With r2SCAN, we obtain for the (001) surface plane of CuSc3O (space group Cmcm) (top layer a half layer of O, then Sc) a change in distance of the outermost O atoms from the slab midplane on relaxation of -0.22 Å. Calculations on a Nd atom occupying a Ba lattice site (Nd_Ba) in Ba3AlB3O9 (space group R-3) with r2SCAN with HSE06 band edges yield an emission FWHM at room temperature for hole capture in charge state 0 of 0.82 eV.